Calculated properties

With PBE+D3(BJ), we obtain for Sb4SSe3I4 (Pm, No. 6) a unit-cell parameter a of 8.587 Å, a cell parameter along the b axis of 4.096 Å and a lattice parameter c of 10.32 Å.
Calculations on Hg substituting for Cd in zinc-blende CdTe (F-43m) (1 in 16) with DFT (LDA) yield a substitution energy E_sub of 0.46 eV.